Computed values

The etch step (*Si)2(*SiF)Si• + C2F6(g) → (*Si)2(*SiF)SiF + CF3(CF2)(g) (the dangling bond taking F from C2F6) on dimer-reconstructed Si(100)-(2×1) surface with each dimer atom capped by one F (1.18 nm² cell) was studied in transition-state theory on RPBE//r2SCAN+rVV10 (remark: r2SCAN+rVV10 missed its lab check on barriers; its electronic state is in doubt; semilocal DFT tends to lower or remove radicals' barriers), where its log10 of the rate per empty site in s⁻¹ for gas-phase reactant at 1 Torr crossing the barrier at 25 °C equals -18.8, its log10 of the rate per empty site in s⁻¹ for gas-phase reactant at 1 Torr crossing the barrier at 250 °C equals -9.8 and its log10 of the rate per empty site in s⁻¹ for gas-phase reactant at 1 Torr crossing the barrier at 600 °C equals -4.8.
The band of the antisymmetric Hf-Cl stretch of Cl bonded to Hf (one mode per cell) at the reacting site after the step O-H* + HfCl4 → O-HfCl3* + HCl on Ge(100)-(2×1) surface made up of H–Ge–Ge–OH dimers with all OH groups on one side of the row (1.3 nm² cell) was studied in r2SCAN+rVV10 (remark: not checked against measurements; this method's intensities are noisy on Si and Ge, and weak ones by twofold or more; the product may have lower forms), where its absolute IR intensity A per cell (E-field perpendicular to the surface) equals 10 km/mol.
Substitutional O (O_Al) in the off-centre configuration in NiAl (Pm-3m) was studied in RPBE + defect scattering theory (remark: not checked against measurements), where its Δρ0/c in the dilute limit equals 11.5 μΩ cm per at.%.
Within transition-state theory on r2SCAN+rVV10, MoCl5 adsorbed on a full inhibitor layer of (dimethylamino)trimethylsilane (bound by SiMe3(NMe2) → SiC4H12N* + CH3*; 0.9 per nm²) on clean, unfunctionalized surface of amorphous Al2O3 (1.11 nm² cell, gas at 10 Pa) (remark: not checked against measurements; one patch of a glass that a learned potential made; with estimated vibrations) is found to have a log10 of the equilibrium fractional coverage of the molecular (non-dissociated) precursor state at 400 °C, ignoring its reactions of -4.5.
Within RPBE ΔSCF on r2SCAN+rVV10 geometries, an N atom (bonded to H and 2 C, and to W of the surface) of intact adsorbed pyrrole on pristine tungsten (110) substrate (coverage 0.88 per nm²) (remark: its lab check passed, but had no case like this) is found to have a N 1s core-level binding energy relative to EF (calibrated against one experimental peak) of 399.89 eV.
the reaction C2H2* → CHC* + H* on Si-terminated NiSi2(111) was studied in r2SCAN+rVV10//rev-vdW-DF2 (remark: the same calculation in rev-vdW-DF2 missed its lab check), where its forward activation barrier from the adsorbed reactant equals 1.67 eV and its energy of the activated complex relative to the reactant in the gas phase equals -0.46 eV.
Within a collision-limit estimate on r2SCAN-D4//PBE0-D3(BJ), the gas-phase reaction MoF(OH)4 → Mo(OH)4 + F (remark: not checked against measurements) is found to have a log10 of an upper bound on the high-pressure rate constant in s⁻¹ at 200 °C of -34.6, a log10 of an upper bound on the high-pressure rate constant in s⁻¹ at 300 °C of -25.5 and a log10 of an upper bound on the high-pressure rate constant in s⁻¹ at 400 °C of -19.0.
Within optB88-vdW//rev-vdW-DF2, H2 on Cp-precovered Mo(110) (2.3 Cp/nm²) (1.75 nm² cell) (remark: the same calculation in rev-vdW-DF2 missed its lab check on clean surfaces; an adsorbed state may be short-lived) is found to have an adsorption energy E_ads (negative = bound) of -0.43 eV.
the reaction tmeda* → CH3N(CH3)CH2CHN(CH3)CH3* + H* on Al/Co-terminated CoAl(110) (tmeda: tetramethylethylenediamine) was studied in r2SCAN+rVV10//rev-vdW-DF2 (remark: the same calculation in rev-vdW-DF2 missed its lab check; the barrier may be too low, as DFT didn't follow the whole path; the slab's lower magnetic state isn't used), where its forward activation barrier from the adsorbed reactant equals 0.34 eV and its energy of the activated complex relative to the reactant in the gas phase equals -1.06 eV.
the As + Pb system (two neutral atoms in free space) (lowest electronic state found) was studied in scalar-relativistic r2SCAN, where its ε_HOMO(R = 1.4 Å) equals -4.38 eV, its ε_HOMO(R = 1.5 Å) equals -4.76 eV, its ε_HOMO(R = 1.6 Å) equals -5.12 eV, its ε_HOMO(R = 1.8 Å) equals -5.73 eV, its ε_HOMO(R = 2 Å) equals -5.99 eV and its ε_HOMO(R = 2.2 Å) equals -5.63 eV.
a metal–insulator–metal stack of a-Al2O3 between W(110) electrodes, with 6.2 more O atoms per nm² was studied in PBEsol (remark: one small model of the interface), where its Bader electron transfer from oxide to electrode per interface area equals -7.23 per nm².
Within HSE06, a vacancy of Hf next to a vacancy of O in HfSiO4 (I41/amd) (in its lowest form at each charge) (remark: not checked against measurements) is found to have a Fermi level above EV at which the stable charge state changes between 0 and -2, for a hydrostatic volume change of -1.5% of 1.769 eV, a Fermi level above EV at which the stable charge state changes between 0 and -2, for a hydrostatic volume change of +1.5% of 1.689 eV, a thermodynamic transition level ε(0/-2) relative to the valence band maximum under -2% biaxial strain in the (001) plane of 1.793 eV, a thermodynamic transition level ε(0/-2) relative to the valence band maximum under +2% biaxial strain in the (001) plane of 1.683 eV, a thermodynamic transition level (0/-2) relative to the valence band maximum, uniaxial stress along [100] giving -1% strain, energetically preferred orientation of 1.777 eV and a thermodynamic transition level (0/-2) relative to the valence band maximum, uniaxial stress along [100] giving +1% strain, energetically preferred orientation of 1.751 eV.
substitutional Cl at the O site in a-InGaZnO with In:Ga:Zn = 4:1:1 (at an O site originally bonded to In at 2.12 Å, In at 2.15 Å, In at 2.17 Å, In at 2.20 Å, Fermi level at the conduction band minimum, against ½Cl2 and ½O2) was studied in HSE06 (remark: a learned potential made the glass; not checked against measurements; one site in one model), where its E^f (q = +1) equals 2.00 eV.
Within BEEF-vdW on rescaled rev-vdW-DF2 geometries, one bromine atom incorporated on the molybdenum sublattice of Mo3Si at 2.4 Å below the silicon-terminated (110) face (remark: the same calculation in rev-vdW-DF2 missed its lab check on pure metals; metastable, as a structure with a displaced host atom lies over 1 eV lower) is found to have a reaction energy for substituting Br for Mo, consuming HBr(g) and yielding ½ H2(g) and Mo(s) of 5.04 eV and a segregation energy relative to the equivalent site 4.1 Å below the surface (negative if this site is favored) of 0.09 eV.
a layer of atomic O on the Al/Sc-terminated Al3Sc(111) surface (4.6 O atoms/nm²) was studied in RPBE on rescaled rev-vdW-DF2 geometries (remark: the same calculation in rev-vdW-DF2 missed its lab check on pure metals), where its mean adsorption energy per O atom (O taken from gaseous H2O minus H2, negative if exothermic) equals -1.89 eV.
Within harmonic transition-state theory on rev-vdW-DF2, the Al(CH3)F* fragmentation step giving AlF* + CH3* on an Rh(111) slab (remark: this method missed its lab check on barriers) is found to have a decadic logarithm of the forward rate coefficient in s⁻¹ at 200 °C of 12.2, a decadic logarithm of the forward rate coefficient in s⁻¹ at 300 °C of 12.2, a decadic logarithm of the forward rate coefficient in s⁻¹ at 400 °C of 12.2 and a log10 kb (s⁻¹ per site, unit coverages) at 300 °C of 10.4.
The Fe_Si defect in 4H-SiC (4H polytype, charge -2, spin 2, on the hexagonal site of Si, about Cs symmetry, nucleus: Si with 4 C at 1.82 to 1.91 Å, 3.07 Å from the atom with the most spin, mean of 3 alike) was studied in HSE06 (remark: sensitive to the k-mesh), where its spin-up minus spin-down electron count in the atom's Voronoi cell equals 0.021 electrons, its integrated s spin density inside the atomic PAW sphere equals 0.003 electrons, its p-orbital spin population in the atom's PAW sphere equals 0.004 electrons and its d contribution to the site's PAW-sphere spin magnetisation equals 0.005 electrons.
An O atom (bonded to 2 Ga and 1 Zn; 3.16 Å from the defect) at interstitial H (charge +1; as a hydroxyl; nearest metals Ga at 2.4 Å, Ga at 2.6 Å, Zn at 2.7 Å, Zn at 2.9 Å and In at 3.2 Å) in underdense amorphous InGaZnO4 of density 4.75 g/cm³ was studied in LAK on r2SCAN geometries (remark: such values missed their lab check; a learned potential made the glass), where its ¹⁷O quadrupolar coupling constant C_Q equals 4.84 MHz.
the reaction Ru(dmpd)2* → Ru(dmpd)* + dmpd* on Ru(10-15) (dmpd: 2,4-dimethylpentadienyl) was studied in optB88-vdW//rev-vdW-DF2 (remark: the same calculation in rev-vdW-DF2 missed its lab check; DFT didn't follow the whole path), where its forward activation barrier from the adsorbed reactant equals 0.15 eV and its energy of the activated complex relative to the reactant in the gas phase equals -4.28 eV.
Within RPBE//rev-vdW-DF2, CN adlayer on Si-terminated TaSi2(10-12) (1.53 nm² cell) (remark: not checked against measurements; the surface itself rearranges; at best metastable in rev-vdW-DF2) is found to have an average formation energy per adsorbate at a coverage of 9.2 nm⁻², relative to gas-phase CH4, NH3 and H2 of 2.96 eV.
rutile-type TiO2 with 2 substitutional B on the Ti sublattice and 1 vacancy on the O sublattice per 12-formula-unit cell (lowest arrangement found, stress-free, space group P1, the ideal rutile cell's axes a ≤ b) was studied in LDA (remark: the same calculation in PBEsol on the r2SCAN+rVV10 structure missed its lab check; the rutile cell is partly reconstructed; the rutile cell can't hold a distortion that may lower it), where its optical dielectric constant along the a axis equals 6.20, its clamped-ion permittivity along the b axis equals 6.22 and its optical dielectric constant along the c axis equals 6.81.
Within LDA, polar orthorhombic (Pca21) HfO2 (clamped to the polar phase's (001) plane at 0% biaxial strain, in its own lowest orientation) (remark: not checked against measurements) is found to have a shortest edge length of the pseudo-cubic unit cell of 4.977 Å, an intermediate-length cell edge in the pseudocubic setting of 4.997 Å and a pseudocubic long-axis length of 5.182 Å.
The (Vac_In + Sn_In) complex in bixbyite In2O3 (Ia-3) (charge -1, spin 1/2, on the In site with 6 O at a mean 2.18 Å and the In site with 6 O at a mean 2.19 Å, about C1 symmetry, nucleus: Sn with 6 O at 1.99 to 2.15 Å, part of the defect, 5.36 Å from the atom with the most spin) was studied in HSE06 (remark: this charge is never the stable one; the isotropic part lacks core polarization), where its principal ¹¹⁹Sn hyperfine coupling constant of smallest magnitude equals 0.48 MHz, its A(¹¹⁹Sn) principal value (middle in magnitude) equals 1.10 MHz and its tin-119 hyperfine tensor eigenvalue with the largest absolute value equals 1.16 MHz.
Within r²SCAN, P on Si's site in β-Si3N4 (P63/m) (net spin 1 μB at charge -2 and 0 μB at charge -3) (remark: it has rearranged away from the named sites; one charge is never the lowest (negative U); this method missed its lab check) is found to have a (2-/3-) charge transition level above the VBM of 4.08 eV and a (2-/3-) charge transition level below the CBM of 0.91 eV.
Cl substituting for Cu at the coincidence interface of Al-terminated θ-CuAl2(001) with O-terminated α-quartz SiO2(0001) (substituting on the most open Cu site, one solute atom per 1.08 nm², matched at 3:5 surface cells, rotated by 15°, SiO2 strained by 3.5% and -0.4%) was studied in r²SCAN (remark: not checked against measurements; an idealized interface, with no sites tried inside the SiO2; the partner has distorted; a lower structure may exist; the solute relaxes over 1 Å off that site), where its E_seg vs. substitutional solute in bulk CuAl2 (E_seg < 0: segregation favored) equals -3.33 eV.
Within rev-vdW-DF2, Ni_4 on the (101) surface of α-cristobalite SiO2 bearing 4.9 F atoms per nm² (unreacted with the surface) (remark: the same calculation in r2SCAN+rVV10 missed its lab check) is found to have an energy of the heaped or upright form less the flat-lying form of -0.85 eV.
Within HSE06 on r2SCAN+rVV10 geometries, polar orthorhombic (Pca21) Hf0.5Zr0.5O2 with Al on 12.5% of the cation sites, Ge on 6.25% of the cation sites and compensating vacancies on 3.12% of the O sites (stress-free, one quasi-random Hf13Zr13Al4Ge2O62 cell) (remark: not checked against measurements; the polar phase is strongly distorted) is found to have a computed electronic band gap (counting any defect levels) of 5.24 eV.
A Si atom (bonded to 2 O at 1.60 to 1.62 Å, 1 H at 1.65 Å and 1 Si at 2.26 Å; bonded to the added H; 0.5 Å into the amorphous SiO2 from the interface) at interstitial H (charge +1; 0.2 Å into the Si from the interface) in a stack of SiO2 on Si(001) (model 2) was studied in PBEsol ΔSCF on HSE06 geometries (remark: atoms' shifts narrowly missed their lab check; one small model of the interface; includes a wider rearrangement of the stack; atoms move off their sites; the frozen core made Si's shifts 12% too large in test molecules), where its Si 2p BE shift vs. the same atom without the defect equals 0.85 eV, its initial-state contribution to the Si 2p core-level shift relative to the same atom without the defect equals 0.90 eV and its final-state component of the Si 2p CLS vs. the same atom in the defect-free cell equals -0.05 eV.
gaseous Zr(OiPr)2 (name: diisopropoxozirconium) was studied in B2GP-PLYP-D3(BJ)//ωB97X-D3(BJ) (remark: not checked against measurements; a ground state's spin is unsure; spin-contaminated), where its vertical first electron affinity equals 0.17 eV.
Within ωB97M-V//ωB97X-D3(BJ), the gas-phase dissociation WClBr2⁺ → WClBr⁺ + Br (remark: not checked against measurements; a ground state's spin is unsure) is found to have an E_diss at 0 K of 3.56 eV.
ScNiC2 (P4/nmm) (r2SCAN structure) was studied in PBEsol + Boltzmann transport with a constant mean free path (remark: not checked against measurements), where its transverse ordinary magnetoresistance Δρ/ρ0 (three-axis mean, B × mean free path = 100 T·nm) equals 0.77 %, its transverse ordinary magnetoresistance Δρ/ρ0 (three-axis mean, B × mean free path = 1000 T·nm) equals 24 %, its orbital LMR at B × MFP = 100 T nm (mean of three axes) equals 0.44 % and its orbital LMR at B × MFP = 1000 T nm (mean of three axes) equals 11 %.
Within rev-vdW-DF2//r2SCAN+rVV10, the reaction Cl(g) + H* → HCl(g) (abstraction by a radical) at a surface Ge atom next to Si on H-terminated Si(001)-(2×1) (2.36 nm² cell) (remark: not checked against measurements) is found to have a reaction energy ΔE, separated reactants → separated products of -1.46 eV, an E_rxn with the gaseous product still adsorbed, relative to the separated reactants of -1.68 eV and an energy required to desorb the gaseous product of 0.22 eV.